At the HSE06 level, a (11-20) film of PtAu3 (about 7 Å thick ({110} on the underlying cubic axes), with Pd for the outermost Au) shows a workfunction of 4.82 eV.
According to PBEsol, a neutral Sn antisite on the Au site (SnAu) (site 2 of 3) in Au5Cu3Sn8 in P-3m1, #164 (48 atoms per supercell) has an electronic DOS in a window of about ±0.4 eV centered on the Fermi energy of 0.370 states/eV per atom.
According to BEEF-vdW, Ti3AlN in Cmcm, #63 has an electronic DOS in a window of about ±0.4 eV centered on the Fermi energy of 0.681 states/eV per atom.
According to r2SCAN, a neutral Ca vacancy (VCa) in C15 CaRh2 (24 atoms per supercell) (remark: doubtful: the average over energy may be far from the value at the Fermi level itself, and can even change the other way) has an electronic DOS in a window of about ±0.4 eV centered on the Fermi energy of 1.080 states/eV per atom.
At the HSE06 level, Cs3KAc4Cl16 in R-3m, #166 shows a volumetric mass density of 3.886 g/cc, an average nearest-neighbor distance of 3.042 Å, a unit-cell parameter a of 10.46 Å, a c-axis length of 25.89 Å, an average nearest-neighbor distance around K (CN = 8) of 3.312 Å and an average nearest-neighbor distance around Cs (CN = 8) of 3.446 Å.
At the r2SCAN level, Hf4Pd in I4/mmm shows a unit-cell parameter a of 3.201 Å and a c-axis length of 20.05 Å.
At the r2SCAN level, Sr12Ag3Pt in R-3, #148 shows a volumetric mass density of 3.511 g/cc, an average nearest-neighbor distance of 3.094 Å, a unit-cell parameter a of 7.649 Å, a c-axis length of 43.96 Å, an average nearest-neighbor distance around Pt (CN = 6) of 3.003 Å and an average nearest-neighbor distance around Ag (CN = 6) of 3.175 Å.
At the r2SCAN+SOC level, Ta-site Nb (NbTa) (next to 12 Cr, 3 Hf and 1 Ta) in HfTa2Cr8Al in P3m1, #156 (1/6 substitution) shows a substitution energy of 0.25 eV.
According to HSE06+D3(BJ), ZrSn3Te4S4 in P2/m has a calculated band gap of 0.00 eV.
At the PBEsol level, In substituting for Pt in L11 PtCu in R-3m (1 in 16) shows a substitution energy of 0.10 eV.
At the PBEsol level, the RbAgO2 (100) surface in C2/c, #15 (13.1 Å thick) shows an ionization potential of 4.89 eV.
According to PBEsol0, Cl-site Se (SeCl) in ReCl2Br2 in Immm, #71 (1/12 substitution) has a calculated E_LUMO − E_HOMO of 1.458 eV, a M_tot per cell of 1 μ_B and a highest spin moment of any atom of 1.353 μ_B.
According to LDA, a neutral interstitial C atom (C_i) in Mo3Cr2N5 in P-6m2, #187 (40-atom simulation cell, with respect to the elemental phases) (remark: doubtful: it includes the strain energy of another functional's geometry) has a defect formation energy of 3.73 eV.
At the optB88-vdW level, Sb-site Ge (GeSb) in SrRu4Sb12 in Im-3, #204 (1/24 substitution) (remark: doubtful: it includes the strain energy of another functional's geometry) shows a substitution energy of 0.59 eV.
At the PBEsol level, In5PAs4 in I4/mmm, #139 shows a C33 of 157.1 GPa, a C44 of 19.42 GPa, a Poisson's ratio (Hill) of 0.302, an isotropic aggregate VP of 4.172 km s⁻¹, a S-wave velocity of the polycrystalline material of 2.221 km s⁻¹ and an elastic Debye temperature θD of 263.2 K.
According to PET-OMAD-S (machine-learned potential), Sb-site Sn (SnSb) in Hf4SbAs2P in P-6m2, #187 (1/4 substitution) has a substitution energy of 0.51 eV.
At the PBEsol level, Mo2SiGe3 in Cm shows a V/N of 14.4 Å³/atom.
At the MACE-MPA-0 (machine-learned potential) level, Cr4Ru8BeSn3 in Pm-3m (remark: not the ground state) shows a Voigt–Reuss–Hill shear modulus of 83.48 GPa, a VRH Young's modulus of 218.3 GPa, a highest zone-center phonon frequency of the computed cell of 367.2 cm-1, an energy relative to the composition-weighted average of CrRu2Sn and CrRu2Be in their Fm-3m forms of 39.62 meV atom⁻¹, a Poisson's ratio (Hill) of 0.308 and an isotropic aggregate VP of 5.488 km s⁻¹.
At the WC level, InAl2As3 in P1, #1 shows a calculated largest energy gap near the Fermi level of 0.978 eV and a calculated E_LUMO − E_HOMO of 0.978 eV.
At the r2SCAN level, a sheet of ZrTi2Sn2Se10 shows an ionization potential of 6.00 eV.
At the PBEsol+DMFT level, Cu-site Mn (MnCu) in Cu3Sn in P6_3/mmc, #194 (1/18 substitution) shows a largest screened d-shell local moment in the paramagnetic phase of 3.421 μ_B and a largest instantaneous d-shell magnetic moment of 3.575 μ_B.
At the PBEsol level, RhCu2Zn5 in C2/m shows an electronic DOS in a window of about ±0.4 eV centered on the Fermi energy of 0.289 states/eV per atom.
According to HSE06, the Mg4La2PtAg (010) surface in Amm2, #38 (11.0 Å thick) has a workfunction of 3.19 eV.
At the r2SCAN level, B substituting for Se (3-fold site) in LaRh6Se8 in R-3 (1 in 16) shows an electronic DOS in a window of about ±0.4 eV centered on the Fermi energy of 0.442 states/eV per atom.
At the LDA level, the Co3Pd (100) surface in I4/mmm, #139 (7.2 Å thick) shows a workfunction of 5.05 eV.
According to GW (G₀W₀@HSE06), Zn-site Cd (CdZn) in CaZnTeO5 in C2/c, #15 (1/4 substitution) has a calculated largest energy gap near the Fermi level of 4.654 eV and a calculated E_LUMO − E_HOMO of 4.654 eV.
At the PBEsol+U level, BaSrUNiO6 in F-43m, #216 shows a V/N of 13.7 Å³/atom.
According to LDA, an atomically thin sheet of NbS2H in R3m, #160 (2-layer-thick film) has an E_vac − E_CBM of 4.54 eV.
According to vdW-DF3-opt2, lanthanum orthoantimonate in C2/c, #15 has a calculated largest energy gap near the Fermi level of 2.442 eV and a calculated E_LUMO − E_HOMO of 2.442 eV.
According to PBEsol, Ir-site Zn (ZnIr) in Mn2IrCo2PtAl2 in P-4m2, #115 (1/4 substitution) has a substitution energy of 1.31 eV.
At the PBEsol level, the Ag2Cu7 (100) surface in C2/m, #12 (20.8 Å thick) shows a calculated band gap of 0.00 eV.
According to SOGGA11, a neutral Ce vacancy (VCe) in CeNi2Al3 in P6/mmm, #191 (36-atom simulation cell, with respect to the elemental phases) (remark: doubtful: it includes the strain energy of another functional's geometry) has a defect formation energy of 3.36 eV.